Calculated properties

- (111) Hf2ZnSb3 surface (space group P-4m2): DFT (r2SCAN) work function Φ 4.5 eV
- K2Mg3S4 (space group P2/c): r2SCAN, harmonic r2SCAN-calculated lowest optical vibrational frequency at Γ (minus sign for imaginary modes) 43 cm⁻¹, highest q = 0 phonon frequency from the analytic part of the r2SCAN dynamical matrix 418 cm⁻¹, lowest phonon frequency at cell-doubling wave vectors from r2SCAN (negative values denote imaginary modes) 10 cm⁻¹, r2SCAN most negative phonon frequency (0 if no imaginary modes) 0 cm⁻¹, maximum phonon frequency (r2SCAN) 437 cm⁻¹, first moment of the normalized r2SCAN phonon density of states 205 cm⁻¹